First-principles data

With r²SCAN+rVV10, we obtain for an inhibitor layer of methanethiol (bound by MeSH → CH3S* + ½ H2) on clean Mo(110) surface (0.7 molecules per nm² in a 1.54 nm² surface cell) (remark: its electronic state is in doubt) a mean d_S-Mo at the adsorbate-surface interface of 2.43 angstrom, a mean Q_Bader of a molecule's largest adsorbed fragment of -0.58 e and a change in cell dipole moment relative to the uninhibited surface, positive with the positive end outward of 0.41 e Å.